DFT results

clean amorphous InGaZnO4 surface, surface Zn atom (bonded to 5 O; 3.0 Å below the adsorbate-free surface's top heavy atom) beside reacted AlEt3 (split into C4H10Al (on O) and C2H5 (on Ga)), coverage = 0.86/nm2
functional: PBEsol ΔSCF on r²SCAN+rVV10 geometries
remark: its lab check passed, but had no case like this; one small patch, and a learned potential made the glass; other products may be lower
Zn 2p3/2 chemical shift referenced to the substrate's own Zn 2p3/2 line: 0.15 eV

hydroxylated wurtzite ZnO(0001), with 5.6 bridging OH per nm², surface Zn atom (bonded to 3 O, and to F of the adsorbate; 1.2 Å below the adsorbate-free surface's top heavy atom) beside reacted HF (split into F (on Zn) and H (on O)), coverage 0.92 per nm²
functional: PBEsol ΔSCF on r²SCAN+rVV10 geometries
remark: its lab check passed, but had no case like this; the slab has an unscreened polarization field; the slab's own field lowers the top's lines by roughly 0.2 eV against the substrate's; other products may be lower
Zn 2p3/2 chemical shift referenced to the substrate's own Zn 2p3/2 line: 0.15 eV